[transition-state theory on HSE06-D3(BJ)//r²SCAN+rVV10] amorphous SiO2 with 4.1 OH per nm², reaction O-[C4H12NSi]* + Ru(dmpd)2 → O-Ru(dmpd)* + [C4H12NSi]dmpd (Ru(dmpd)2 = bis(2,4-dimethylpentadienyl)ruthenium) at a full inhibitor layer of bis(dimethylamino)dimethylsilane (bound by SiMe2(NMe2)2 + H* → SiC4H12N* + C2H7N; 2.1 per nm²), less one molecule per cell,, 1.45 nm² cell, gas at 10 Pa (remark: not checked against measurements; from a constrained structure, not a true saddle; one patch of a glass that a learned potential made; the final products' energy is unknown; the reference layer relaxed to a lower form; the slab has a lower form; with estimated vibrations): log10 of the net rate per site in s⁻¹ at 150 °C, for this reaction in the absence of competing ones = -49.9, log10 of the net rate per site in s⁻¹ at 250 °C, for this reaction in the absence of competing ones = -40.7, log10 of the net rate per site in s⁻¹ at 350 °C, for this reaction in the absence of competing ones = -34.3
[transition-state theory on r²SCAN+rVV10] β-Si3N4(0001) with 6.0 OH and 6.0 NH per nm², carrying the product of Ru(dmbd)(CO)3 → Ru(dmbd)(CO)2* + CO, reaction Ru(dmbd)(CO)2* + H2 → RuH(CO)2(dmbd·H)*, 1.50 nm² cell, gas at 10 Pa (remark: not checked against measurements; a lower path may exist; the product can fall back, so it assumes a further step that takes 1 s; the saddle may be that of another motion; the slab has a lower form): log10 of the net rate per site in s⁻¹ at 150 °C, for this reaction in the absence of competing ones = -5.1, log10 of the net rate per site in s⁻¹ at 250 °C, for this reaction in the absence of competing ones = -6.0, log10 of the net rate per site in s⁻¹ at 350 °C, for this reaction in the absence of competing ones = -6.7, log10 of the net rate per site in s⁻¹ at 450 °C, for this reaction in the absence of competing ones = -7.2
[transition-state theory on rev-vdW-DF2//r²SCAN+rVV10] bare Ru(0001), reaction MoO2Cl2 → MoO2Cl* + Cl* at a full inhibitor layer of pyridine (bound by pyridine → pyridine*; 2.5 per nm²), 1.57 nm² cell, gas at 10 Pa (remark: not checked against measurements; a lower path may exist; from a constrained structure, not a true saddle; the inhibitors move aside, over an unknown barrier; the top may be a constrained point on the way into the layer; with estimated vibrations): log10 of the net rate per site in s⁻¹ at 250 °C, for this reaction in the absence of competing ones = -0.7, log10 of the net rate per site in s⁻¹ at 400 °C, for this reaction in the absence of competing ones = 2.0, log10 of the net rate per site in s⁻¹ at 550 °C, for this reaction in the absence of competing ones = 1.5